DFT results

Compound	Space group	System	Functional	Remark	Result
CH3C(CH3)CH3/Ru(10-15)	-	-	rev-vdW-DF2	-	net adsorbate charge (Bader partitioning of the electron density) -0.09 e; ΔΦ upon adsorption (1 adsorbate per 1.35 nm²) -0.63 eV; wavenumber of the stiffest harmonic adsorbate mode 3028 1/cm
bare TiN(100)	-	reaction WF6 → WF5* + F* at a full inhibitor layer of acetic acid (bound by AcOH → C2H3O2* + ½ H2; 5.6 per nm²), 1.78 nm² cell, gas at 10 Pa	transition-state theory on r²SCAN+rVV10	not checked against measurements; from a constrained structure, not a true saddle; other bonds change too; the inhibitors move aside, over an unknown barrier; with estimated vibrations	lg(k_rev/s⁻¹), T = 400 °C 8.5
gaseous NbF2	-	name: niobium difluoride	binary-encounter-Bethe (BEB) theory on Hartree-Fock orbitals with an ωB97M-V threshold	not checked against measurements; Hartree-Fock's electronic state may differ from DFT's	total electron ionization cross section at 70 eV 6.17 Å²; total electron ionization cross section at 100 eV 6.33 Å²; total electron ionization cross section at 200 eV 5.50 Å²; total electron ionization cross section at 500 eV 3.51 Å²; total electron ionization cross section at 1000 eV 2.20 Å²
trigonal tantalum heminitride	P-31m, trigonal	migration of the F interstitial, at the highest-energy saddle point for 3D diffusion, F coordinated by 4 Ta and 3 N	DFT-r2SCAN	-	net Bader charge of fluorine -0.83 e; V_Bader(F) 7.5 Å3
Hf(NEtMe)4 adsorbed on W(110), with half a layer of O in threefold hollows (2×1)	-	coverage 0.59 per nm², intact	r²SCAN+rVV10	partly dissociated, with a bond stretched by over 18%; at best metastable, as a reacted form is lower in r2SCAN+rVV10	shortest adsorbate–surface N–W distance 2.35 Å; shortest adsorbate–surface Hf–O distance 2.21 Å; largest change in d(Hf–N) from the free to the adsorbed molecule 0.394 Å; largest change in d(C–N) from the free to the adsorbed molecule 0.057 Å; largest change in d(C–H) from the free to the adsorbed molecule -0.013 Å
solid W2Cl10	-	molecular crystal, space group P-1, 1 formula unit per primitive cell, hypothetical packing copied from the Mo analogue	rev-vdW-DF2	the crystal's electronic state is unsure	average length of the W–Cl bonds 2.355 Å; smallest intermolecular Cl–Cl separation 3.46 Å; nearest W–Cl distance between neighboring molecules 4.27 Å
cubic Y2O3	Ia-3	interstitial Li	DD-RSH-CAM	this charge state isn't settled	nearest-neighbour Li–O distance, charge state +1 1.84 Å; nearest-neighbour Li–O distance, charge state -1 1.81 Å
orthorhombic nickel monosilicide	Pnma, orthorhombic	substrate-free layer, 0.84 nm thick, parallel to the (001) plane, 12 atomic layers thick, Si surface and Ni subsurface layers on each side, 0.59 Å apart before relaxation	PBEsol on rescaled r²SCAN geometries	a slightly lower magnetic state may exist	density of states at the Fermi level 0.548 states/(eV atom)
amorphous In-Ga-O with In:Ga = 2:1	-	Ga atom (bonded to 4 O; 3.61 Å from the defect) at an O vacancy (charge 0; the missing O was bonded to 1 In and 2 Ga; nearest metals In at 1.7 Å, Ga at 1.8 Å, Ga at 2.5 Å, Ga at 3.3 Å and In at 3.4 Å)	LAK on r²SCAN geometries	such values missed their lab check; a learned potential made the glass; includes a lasting rearrangement of the glass; the sign means little, as η is near 1	C_Q (e²qQ/h) of ⁷¹Ga -16.3 MHz
N(CH3)2-covered Al/Ni-terminated NiAl(110)	-	supercell area of 0.94 nm²	RPBE//rev-vdW-DF2	not checked against measurements	adsorbate formation energy, averaged over all adsorbates at 1.1/nm², with respect to CH4(g), NH3(g) and H2(g) 2.61 eV; adsorbate formation energy, averaged over all adsorbates at 2.1/nm², with respect to CH4(g), NH3(g) and H2(g) 2.72 eV; adsorbate formation energy, averaged over all adsorbates at 3.2/nm², with respect to CH4(g), NH3(g) and H2(g) 2.77 eV; adsorbate formation energy, averaged over all adsorbates at 4.3/nm², with respect to CH4(g), NH3(g) and H2(g) 2.82 eV; adsorbate formation energy, averaged over all adsorbates at 5.3/nm², with respect to CH4(g), NH3(g) and H2(g) 3.08 eV
gaseous TaCl2Br2⁺	-	cation of: dibromodichlorotantalum	ωB97M-V//ωB97X-D3(BJ)	-	spin multiplicity of the ground state 1
clean Ru(0001) surface versus an a-HfO2 surface with 6.7 OH groups per nm²	-	initial uptake of HfCl4 after the inhibitor 3-hexyne (100 Pa; a layer with a one-molecule gap in each cell wherever it stays), gas-phase precursor at a pressure of 10 Pa	transition-state theory on rev-vdW-DF2//r²SCAN+rVV10 (no better than guessing on published processes)	this method missed its lab check on sticking probabilities; first steps on ideal surfaces, not a film's selectivity; one patch of a glass that a learned potential made; the limits are for a further step that takes 1 s or no time; this approach missed its lab check on selectivity; uptake on HfO2 may be too high; uptake on Ru(0001) is rough	lower bound on log10 of the ratio of uptake rates, Ru(0001) to HfO2, at 150 °C -6.3; lower bound on log10 of the ratio of uptake rates, Ru(0001) to HfO2, at 250 °C -8.3; lower bound on log10 of the ratio of uptake rates, Ru(0001) to HfO2, at 350 °C -9.7; upper bound for the uptake rate on Ru(0001) relative to that on HfO2, as log10, at 150 °C -5.2; upper bound for the uptake rate on Ru(0001) relative to that on HfO2, as log10, at 250 °C -4.9; upper bound for the uptake rate on Ru(0001) relative to that on HfO2, as log10, at 350 °C -4.7
ScCu2Si2	I4/mmm	r2SCAN structure	DFT-r2SCAN	-	(ρ₀λ)_a, constant mean free path 18.3 ×10⁻¹⁶ Ω m²; ρ₀λ product along c (constant mean free path approximation) 18.5 ×10⁻¹⁶ Ω m²; ρλ product (constant mean free path, from the direction-averaged conductivity) 18.4 ×10⁻¹⁶ Ω m²
V_O in a-In-Ga-O (In:Ga = 1:2)	-	structure 8, 180 atoms per cell	r²SCAN + transition-state theory	a learned potential made the glass; not checked against measurements; corrected for the glass's own relaxation; a lower path may be missing	log₁₀ D_q (cm² s⁻¹), q = +2, at 100 °C -26.8; log₁₀ D_q (cm² s⁻¹), q = +2, at 200 °C -21.1; log₁₀ D_q (cm² s⁻¹), q = +2, at 300 °C -17.3; log₁₀ D_q (cm² s⁻¹), q = +2, at 400 °C -14.8
wurtzite Al0.75Sc0.25N doped with O (12.5% of anion sites), charge-compensated by cation vacancies (4.17% of cation sites)	-	fully relaxed, one Al34Sc12N42O6 SQS, lowest unconstrained polarization switching pathway found for 48 f.u.	r²SCAN+rVV10	-	V_TS per cation 22.58 Å3; lattice parameter ratio c/a of the transition-state structure 1.527; computed bandgap energy (at the transition state) 3.06 eV
δ-Pd2Al3	-	orientation-averaged, single crystal, diffuse surface scattering (p = 0)	PBEsol + a Boltzmann size-effect model	not checked against measurements; its bulk resistivity comes from a calculation that missed its lab check	295 K resistivity of a square nanowire, 5 nm × 5 nm cross-section 35.6 uOhm cm; 295 K resistivity of a square nanowire, 10 nm × 10 nm cross-section 21.1 uOhm cm; 295 K resistivity of a square nanowire, 20 nm × 20 nm cross-section 13.7 uOhm cm; 295 K resistivity of a square nanowire, 50 nm × 50 nm cross-section 9.13 uOhm cm
polar orthorhombic (Pca21) Hf0.5Zr0.5O2 with Mg on 3.12% of the cation sites and compensating vacancies on 1.56% of the O sites	-	(001) film at -3% biaxial strain, one quasi-random Zr16Hf15MgO63 cell	r²SCAN+rVV10	not checked against measurements	mean strain-clamped static permittivity, electronic plus ionic 21.4; static relative permittivity ε_r along the film normal at constant strain 24.7; one third of the trace of the optical dielectric tensor 4.85; ε_11^S (static, a = long axis) 18.2; low-frequency dielectric constant along [010], clamped cell 21.3; ε_c at fixed strain (static, polar axis) 24.7
the gas-phase reaction H2O + SiF(OSiH3)3 → HF + Si(OH)(OSiH3)3	-	second reactant: a molecular model of a fluoride; surface modeled: silica	transition-state theory with Eckart tunneling on PBE0-D3(BJ)//ωB97X-D3(BJ)	not checked against measurements	log10 k at 100 °C (high-pressure limit, k in cm³ molecule⁻¹ s⁻¹) -29.2; log10 k at 200 °C (high-pressure limit, k in cm³ molecule⁻¹ s⁻¹) -26.0; log10 k at 300 °C (high-pressure limit, k in cm³ molecule⁻¹ s⁻¹) -23.9; log10 k at 400 °C (high-pressure limit, k in cm³ molecule⁻¹ s⁻¹) -22.3
F⁻ + SbCl2 dissociation channel of isolated SbFCl2⁻	-	-	ωB97M-V//ωB97X-D3(BJ)	not checked against measurements	energy change on dissociation at 0 K 3.00 eV
polar orthorhombic (Pca21) ZrO2 with Ti on 6.25% of the cation sites	-	(001) film, +3% biaxial strain, one Zr30Ti2O64 SQS	r²SCAN+rVV10	not checked against measurements	lattice constant a 5.422 Å; cell length b 5.192 Å; c-axis lattice constant 4.998 Å
gaseous Ni(CO)3(thf)	-	name: tricarbonyl(tetrahydrofuran)nickel	r²SCAN-D4//ωB97X-D3(BJ)	not checked against measurements	AEA (anion consists of loosely bound fragments) 1.21 eV; vertical detachment energy (VDE) of the anion as a loosely bound fragment complex 1.70 eV
m-hafnium(IV) oxide	-	F–N defect pair (F_O–N_i), charge +1, spin 1/2, on the O site with 3 Hf at a mean 2.08 Å, about C1 symmetry, nucleus: Hf with 7 O at 2.07 to 2.29 Å and 1 N at 2.27 Å, 2.27 Å from the atom with the most spin	r²SCAN on HSE06 geometries	this charge is never the stable one	∫(ρ↑ − ρ↓) dV over the atom's Voronoi cell -0.008 electrons
Pt atom dissolved interstitially in amorphous Ta36Si14N50	-	inserted into the largest voids, then relaxed, average over sites	DFT-r2SCAN	this method missed its lab check; a learned potential made the glass; the glass settled further at some sites; single hops understate the barrier to diffusion	lowest single-hop migration barrier 1.25 eV; solution energy at the easiest hop's saddle against bulk Pt 1.45 eV
fluorine-passivated wurtzite ZnO(10-10) with 11.9 fluorine atoms per nm²	-	ligand transfer F* + Ga(CH3)3 → CH3* + GaF(CH3)2, which hands CH3 to a top Zn atom (originally bonded to 4 F and 1 O), 1.34 nm² supercell	transition-state theory on HSE06-D3(BJ)//r²SCAN+rVV10	r2SCAN+rVV10 missed its lab check on barriers; a higher saddle may lie on the way; a lower path may exist; the barrier may be largely the molecule's release from another site; the products lie above the transition state; the surface is metastable, as it has a lower form	log10 k (k in s⁻¹) at 150 °C, starting from the adsorbed state 9.1; log10 k (k in s⁻¹) at 250 °C, starting from the adsorbed state 9.7; log10 k (k in s⁻¹) at 350 °C, starting from the adsorbed state 10.1